formula, space group, case, theory, remark, result
In5N4Sb, "I-4, #82", -, PET-OMat-S (machine-learned potential), -, bulk modulus K 89 GPa
KLiCdTe2, P3m1, -, HSE06, -, computed bandgap energy 1.75 eV
Cd4SSeTe2, R3m, -, PBEsol, -, lowest q = 0 optical phonon frequency ν_opt (minus sign if imaginary) 23.52 1/cm
barium ruthenium iron sulfide (BaRuFeS6), "P-6m2, #187", -, r²SCAN, -, E_form -0.66 eV/atom
GaAl2BN4, I-4, -, LDA, -, computed minimum direct energy gap 3.047 eV
Cd3AsClI2, "Pm, #6", -, MACE-MPA-0 (machine-learned potential), -, Voigt–Reuss–Hill shear modulus 6.47 GPa; Young's modulus (Voigt–Reuss–Hill average) 17.25 GPa; isotropic Poisson ratio (VRH) 0.332; longitudinal sound velocity vl (polycrystalline) 2.394 km s⁻¹; isotropic aggregate VS 1.200 km s⁻¹; Debye characteristic temperature from elastic data 120.2 K
Li-Rh-Al compound LiRh2Al, "Fm-3m, #225", -, r²SCAN, -, V/N 12.6 Å³/atom
nickel indium germanide (Ni3In2Ge), "P6/mmm, #191", -1.6% biaxial strain in the (11-20) plane, r²SCAN, -, V/N 15.8 Å³/atom
Ca2PdCuP2, P-6m2, -, PBEsol, -, electronic density of states near the Fermi level (within about 0.2 eV) 0.232 states/eV per atom; Voigt–Reuss–Hill shear modulus 40.78 GPa; Young's modulus (Voigt–Reuss–Hill average) 105.5 GPa; elastic stiffness coefficient c11 178.9 GPa; elastic stiffness coefficient c12 102.6 GPa; elastic stiffness coefficient c13 37.75 GPa
FePd3, R-3m, -, HSE06, -, V/N 14.5 Å³/atom
ordered MgS0.6Se0.2Te0.2, "Imm2, #44", -, HSE06, -, lowest q = 0 optical phonon frequency ν_opt (minus sign if imaginary) 49.91 1/cm
InGa2AsSb2, I-4m2, -, r²SCAN, -, V/N 28.7 Å³/atom
Bi3AsSe6, "R3m, #160", -, MACE-MPA-0+D3(BJ) (machine-learned potential), -, lowest q = 0 optical phonon frequency ν_opt (minus sign if imaginary) 19.84 1/cm
beryllium telluride (BeTe), "P-3m1, #164", -, r2SCAN+D3(BJ), doubtful: two programs disagree under rev-vdW-DF2, c-axis lattice thermal conductivity at room temperature 2.090 W/m-K
Ca-Ag-Ga compound CaAg3Ga2, "Cmmm, #65", -2% biaxial strain in the (001) plane, r²SCAN, without LO-TO splitting, top zone-centre optical mode 245 1/cm
mercury indium tin iodide (HgIn2SnI4), "C2/m, #12", -, HSE06, -, V/N 40.2 Å³/atom
hafnium nickel germanide (Hf4NiGe), "I422, #97", -, N12-SX, -, computed bandgap energy 0.00 eV
Co-Zn compound CoZn, "Pm-3m, #221", -, HISS, -, electronic density of states near the Fermi level (within about 0.2 eV) 0.241 states/eV per atom; degree of spin polarisation around EF -11.31 %
ordered K0.25Rb0.75SrBi, "I4mm, #107", -, PBEsol, -, V/N 45.9 Å³/atom
SnAs2Se4, "R-3m, #166", -, GW (G0W0@r2SCAN), -, computed minimum direct energy gap 0.667 eV
Na2HfTeO6, "R-3, #148", -, HISS+SOC, -, lowest q = 0 optical phonon frequency ν_opt (minus sign if imaginary) 81.56 1/cm
potassium lanthanum selenide (KLaSe2), "R-3m, #166", -, MS2, -, mh* (harmonic average over directions) 0.675 m0
B3N2As, "I-4m2, #119", -1.2% uniaxial strain along [001], r²SCAN, -, a-axis length 2.853 Å; unit cell dimension c 12.00 Å; ρ 4.602 g cm⁻³; ⟨dNN⟩ 1.703 Å; shortest N nearest-neighbour distance 1.654 Å; d_max from N to its first coordination shell 1.657 Å
Au2AgIn2Sn, P-4m2, -, PET-OMat-S (machine-learned potential), -, E_form -0.17 eV/atom